Calculated properties

AuAgIn, (001) film, about 9 Å thick; HSEsol; D(E) averaged from about 0.2 eV below to about 0.2 eV above EF 0.230 states/eV per atom
tetragonal Sc₅Co₄Pd(110) surface (space group P4/mmm, tetragonal), 6.5 Å film; EV93; D(E) averaged from about 0.2 eV below to about 0.2 eV above EF 0.926 states/eV per atom